First-principles data

We ran DFT (r2SCAN) on Mn₂IrSi (space group No. 216) and found that its average Mn Bader charge is 0.65 e, its average Ir Bader charge is -1.49 e and its average Si Bader charge is 0.19 e.
We ran DFT (r2SCAN) on ZrTi₂Ni₄Sb₄ (space group No. 121) and found that its average Zr Bader charge is 1.56 e, its average Ti Bader charge is 1.41 e, its average Ni Bader charge is -0.73 e and its average Sb Bader charge is -0.36 e.
When VCo₉Al₂ (space group No. 123) is calculated with DFT (r2SCAN), the average V Bader charge is 1.05 e, the average Co Bader charge is -0.54 e and the average Al Bader charge is 1.89 e.
When Mg₄In₅ (space group No. 139) is calculated with DFT (r2SCAN), the average Mg Bader charge is 1.01 e and the average In Bader charge is -0.81 e.
When Ba2FeSe3 (space group Pnma) is calculated with r²SCAN+rVV10, the average Ba Bader charge is 1.44 e, the average Fe Bader charge is 0.84 e and the average Se Bader charge is -1.24 e.
When HfPt₆Sn (space group No. 123) is calculated with DFT (r2SCAN), the average Hf Bader charge is 2.02 e, the average Pt Bader charge is -0.53 e and the average Sn Bader charge is 1.19 e.
When ScMnCu4Zn2 (space group P4/mmm) is calculated with DFT (r2SCAN), the average Sc Bader charge is 1.54 e, the average Mn Bader charge is 0.68 e, the average Cu Bader charge is -0.52 e and the average Zn Bader charge is -0.07 e.
When Ti₄CO (space group No. 109) is calculated with DFT (r2SCAN), the average Ti Bader charge is 0.98 e, the average C Bader charge is -2.40 e and the average O Bader charge is -1.53 e.